[HSE06] GaN, point defect Na_Ga, charge -1, spin 1/2, about Cs symmetry, nucleus: Ga with 4 N at 1.87 to 1.98 Å, 3.96 Å from the atom with the most spin, mean of 2 alike (remark: the isotropic part lacks core polarization): ⁶⁹Ga isotropic hyperfine coupling = -4.69 MHz, anisotropic part (A∥ − a_iso)/2 of the ⁶⁹Ga hyperfine interaction = 0.25 MHz